Computed values

[r2SCAN meta-GGA] cubic ZnTiF₆ in Fm3̄m, cubic, biaxially strained by -1.5% in the (001) plane: density = 3.313 g/cm³, mean distance to the nearest neighbour = 1.872 Å, shortest distance from F to its first shell of neighbours = 1.855 Å, longest distance from F to its first shell of neighbours = 2.036 Å, strain normal to the (001) plane = 0.646 %
[r2SCAN meta-GGA] orthorhombic PtCuPSe₂ in Cmc2₁, orthorhombic: density = 8.026 g/cm³, mean distance to the nearest neighbour = 2.341 Å, lattice constant a = 3.805 Å, lattice constant b = 16.40 Å, lattice constant c = 5.935 Å, mean distance from the Se site to its 4 nearest neighbours = 2.427 Å
[DFT (PBEsol)] CaPdAs2O6 in R3: density = 4.346 g/cm³, mean distance to the nearest neighbour = 1.893 Å, lattice constant a = 5.651 Å, lattice constant c = 16.26 Å
[r2SCAN meta-GGA] tetragonal Ga₆AlN₇ in I4̄m2, tetragonal: density = 5.737 g/cm³, mean distance to the nearest neighbour = 1.935 Å, lattice constant a = 3.169 Å, lattice constant c = 31.33 Å, mean distance from the N site to its 4 nearest neighbours = 1.940 Å
[r2SCAN meta-GGA] tetragonal Ba₄ZnAl in P4/mmm, tetragonal: density = 3.950 g/cm³, mean distance to the nearest neighbour = 3.527 Å, lattice constant a = 4.180 Å, lattice constant c = 15.44 Å, mean distance from the Ba site to its first shell of neighbours = 4.013 Å
[r2SCAN meta-GGA] tetragonal WCuAl₄ in I4/mmm, tetragonal: density = 5.588 g/cm³, mean distance to the nearest neighbour = 2.586 Å, lattice constant a = 6.194 Å, lattice constant c = 5.504 Å, mean distance from the W site to its 10 nearest neighbours = 2.619 Å
[r2SCAN meta-GGA] tetragonal Fr₂AsOCl₄F in I4mm, tetragonal: density = 4.355 g/cm³, mean distance to the nearest neighbour = 2.413 Å, lattice constant c = 10.79 Å, mean distance from Cl to its nearest neighbour = 2.348 Å
[r2SCAN+D3(BJ)] trigonal Sn₂PtS₄Se₂ in P3m1, trigonal: density = 5.885 g/cm³, mean distance to the nearest neighbour = 2.543 Å, lattice constant a = 3.675 Å, lattice constant c = 17.33 Å, mean distance from the Sn site to its 6 nearest neighbours = 2.598 Å
[DFT (PBEsol)] tetragonal Sc₂HfAg in P4/mmm, tetragonal: density = 7.550 g/cm³, mean distance to the nearest neighbour = 3.002 Å, lattice constant a = 3.178 Å, lattice constant c = 8.193 Å, mean distance from the Ag site to its 12 nearest neighbours = 3.035 Å
[r2SCAN meta-GGA] orthorhombic Rb₂PdSe₂ in Immm, orthorhombic: density = 4.883 g/cm³, mean distance to the nearest neighbour = 2.904 Å, lattice constant a = 3.806 Å, lattice constant b = 7.665 Å, lattice constant c = 10.15 Å, mean distance from the Rb site to its 17 nearest neighbours = 3.896 Å
[r2SCAN meta-GGA] tetragonal TaWV₂Ge₂ in P4mm, tetragonal: density = 11.44 g/cm³, mean distance to the nearest neighbour = 2.564 Å, mean distance from Ta to its 5 nearest neighbours = 2.623 Å, mean distance from W to its 5 nearest neighbours = 2.623 Å
[HSE06 hybrid DFT] HgIn2TeSe3 in Cm: density = 6.029 g/cm³, mean distance to the nearest neighbour = 2.649 Å, lattice constant a = 8.340 Å, lattice constant b = 8.498 Å, lattice constant c = 6.180 Å, β of the conventional cell = 92.01 °
[r2SCAN meta-GGA] tetragonal Ca₃AlN₃ in P4/mmm, tetragonal: density = 2.770 g/cm³, mean distance to the nearest neighbour = 2.092 Å, lattice constant a = 3.547 Å, lattice constant c = 9.019 Å, mean distance from the Al site to its 2 nearest neighbours = 1.747 Å [lab value: Ca3AlN3 (monoclinic, P21/c): density = 2.993 g/cm³ (single crystal, calculated from X-ray cell)]
[DFT (PBEsol)] Co2NiSn3 in C2/m: density = 9.308 g/cm³, mean distance to the nearest neighbour = 2.536 Å, lattice constant a = 8.915 Å, lattice constant b = 3.984 Å, lattice constant c = 5.362 Å, β of the conventional cell = 93.56 °
[r2SCAN meta-GGA] orthorhombic Ta₂NbC₃ in Immm, orthorhombic: density = 12.18 g/cm³, mean distance to the nearest neighbour = 2.226 Å, lattice constant a = 3.158 Å, lattice constant b = 4.470 Å, lattice constant c = 9.484 Å, mean distance from the Nb site to its 6 nearest neighbours = 2.248 Å
[r2SCAN meta-GGA] Y3PdAg2 in P-3m1: density = 7.093 g/cm³, mean distance to the nearest neighbour = 3.076 Å, lattice constant a = 5.061 Å, lattice constant c = 6.215 Å, mean distance from the Pd site to its 8 nearest neighbours = 3.085 Å
[DFT (PBEsol)] tetragonal Al₄La in I4/mmm, tetragonal: density = 3.957 g/cm³, mean distance to the nearest neighbour = 2.639 Å, lattice constant a = 6.623 Å, lattice constant c = 4.722 Å, mean distance from the Al site to its 10 nearest neighbours = 2.995 Å [lab value: density = 4.08 g/cm³ (tetragonal, X-ray density), a = 4.431, c = 10.23 Å (BaAl4 type)]
[r2SCAN meta-GGA] hexagonal SrAgAuAl₃ in P6₃/mmc, hexagonal: density = 6.556 g/cm³, mean distance to the nearest neighbour = 2.811 Å, lattice constant a = 5.627 Å, lattice constant c = 8.747 Å, mean distance from Ag to its 6 nearest neighbours = 2.724 Å, mean distance from Au to its 6 nearest neighbours = 2.724 Å
[r2SCAN meta-GGA] tetragonal NaGaS₂ in I4̄2d, tetragonal: density = 2.861 g/cm³, mean distance to the nearest neighbour = 2.404 Å, lattice constant a = 6.324 Å, lattice constant c = 9.103 Å, mean distance from the Na site to its 4 nearest neighbours = 2.776 Å
[r2SCAN meta-GGA] InGa4N4Sb in R3m: density = 6.334 g/cm³, mean distance to the nearest neighbour = 2.050 Å, lattice constant a = 3.183 Å, lattice constant c = 51.23 Å, mean distance from the N site to its 4 nearest neighbours = 1.965 Å
[r2SCAN meta-GGA] SrCaMo2O8 in I-4: density = 4.490 g/cm³, mean distance to the nearest neighbour = 1.898 Å, lattice constant a = 5.323 Å, lattice constant c = 11.68 Å, mean distance from Ca to its 8 nearest neighbours = 2.497 Å, mean distance from Sr to its 8 nearest neighbours = 2.559 Å
[r2SCAN meta-GGA] orthorhombic GeSi₅C₂ in Amm2, orthorhombic: density = 3.255 g/cm³, mean distance to the nearest neighbour = 2.075 Å, lattice constant a = 3.442 Å, lattice constant b = 6.980 Å, lattice constant c = 10.07 Å, mean distance from the Ge site to its 4 nearest neighbours = 2.195 Å
[r2SCAN meta-GGA] Ag2TlGaO4 in P-3m1: density = 8.250 g/cm³, mean distance to the nearest neighbour = 2.090 Å, lattice constant a = 3.175 Å, lattice constant c = 12.77 Å, mean distance from the Tl site to its 6 nearest neighbours = 2.231 Å
[r2SCAN meta-GGA] monoclinic SrBi₂O₄ in C2/m, monoclinic: density = 7.155 g/cm³, mean distance to the nearest neighbour = 2.211 Å, lattice constant a = 11.92 Å, lattice constant b = 3.624 Å, lattice constant c = 6.592 Å, β of the conventional cell = 111.8 °
[r2SCAN meta-GGA] trigonal RbLiTeF₆ in P312, trigonal: density = 3.460 g/cm³, mean distance to the nearest neighbour = 2.144 Å, lattice constant a = 5.497 Å, lattice constant c = 6.125 Å, mean distance from the F site to its 2 nearest neighbours = 2.069 Å
[r2SCAN meta-GGA] Ag5Sn in P-62m: density = 9.983 g/cm³, mean distance to the nearest neighbour = 2.942 Å, lattice constant a = 5.108 Å, lattice constant c = 4.845 Å, mean distance from the Sn site to its 12 nearest neighbours = 2.959 Å
[r2SCAN meta-GGA] orthorhombic W₂RuAg in Cmmm, orthorhombic: density = 15.65 g/cm³, mean distance to the nearest neighbour = 2.743 Å, lattice constant a = 5.486 Å, lattice constant b = 8.038 Å, lattice constant c = 2.774 Å, mean distance from the Ag site to its 12 nearest neighbours = 2.787 Å
[DFT (PBEsol)] monoclinic Ge₂SnTe₂S₂ in Cm, monoclinic: density = 5.549 g/cm³, mean distance to the nearest neighbour = 2.638 Å, lattice constant a = 15.05 Å, lattice constant b = 3.822 Å, lattice constant c = 6.756 Å, β of the conventional cell = 116.1 °
[r2SCAN meta-GGA] monoclinic Fr₂K₂BrCl₃ in Pm, monoclinic: density = 3.756 g/cm³, mean distance to the nearest neighbour = 3.298 Å, lattice constant a = 8.245 Å, lattice constant b = 4.756 Å, lattice constant c = 8.468 Å, β of the conventional cell = 108.9 °
[r2SCAN meta-GGA] cubic MgLaScCd in F4̄3m, cubic, uniaxial [100] strain of +2%: density = 4.937 g/cm³, mean distance to the nearest neighbour = 3.251 Å, shortest distance from Cd to its first shell of neighbours = 3.245 Å, longest distance from Cd to its first shell of neighbours = 3.300 Å, mean transverse strain = -0.571 %
[rVV10] AsPO2F2 in P1: density = 3.121 g/cm³, mean distance to the nearest neighbour = 1.695 Å, mean distance from P to its 3 nearest neighbours = 1.637 Å
[r2SCAN meta-GGA] NaAlSnTe4 in I-4: density = 4.287 g/cm³, mean distance to the nearest neighbour = 2.719 Å, lattice constant a = 7.050 Å, lattice constant c = 10.59 Å, mean distance from Te to its 2 nearest neighbours = 2.699 Å